Computed values

formula & method & remark & d_min(Mo_ads-Mo_surf) [Å] & minimum adsorbate–surface Cl–Mo distance [Å] & minimum adsorbate–surface O–Mo distance [Å] & longest Mo-Cl bond length in the adsorbate [Å] & longest Mo-O bond length in the adsorbate [Å] & length of the O–H bond in the adsorbed state [Å] \\
\hline
MoO(OH)Cl2/Mo(111) & rev-vdW-DF2 & some starts fell apart, so it may be short-lived & 2.54 & 2.52 & 2.01 & 2.65 & 2.15 & 0.98 \\